{"formula": "unsupported 6-cation-layer HfO2 (010) slab cleaved from the monoclinic P21/c phase", "case": "biaxial strain ε = -1.5%, bare surfaces", "xc": "HSE06 on r2SCAN+rVV10 geometries", "remark": "this method missed its lab check; the k-mesh can miss a band edge", "IE from the bulk valence band edge (two-face mean) [eV]": 9.20}
{"formula": "a free-standing (100) film of 6 cation layers cut from non-polar orthorhombic (Pbcn) Hf0.5Zr0.5O2", "case": "indexed on a 4.9 × 5.7 × 5.2 Å cell, Hf and Zr in alternate planes, in-plane lattice relaxed, with areas as cut, bare", "xc": "HSE06 on r2SCAN+rVV10 geometries", "remark": "not checked against measurements; the k-mesh can miss a band edge", "average ionization potential of the two surfaces [eV]": 8.52, "electron affinity referenced to the mean vacuum level of the two surfaces [eV]": 2.76, "calculated VBM–CBM gap (counting any surface states) [eV]": 5.76}
{"formula": "a free-standing (100) film of 6 cation layers cut from antipolar orthorhombic (Pbca) ZrO2", "case": "indexed on a 10.1 × 5.3 × 5.1 Å cell, 2×1 cell, bare", "xc": "r2SCAN+rVV10", "remark": "not checked against measurements; the k-mesh can miss a band edge", "average ionization potential of the two surfaces [eV]": 7.92, "electron affinity referenced to the mean vacuum level of the two surfaces [eV]": 3.90, "calculated VBM–CBM gap (counting any surface states) [eV]": 4.02}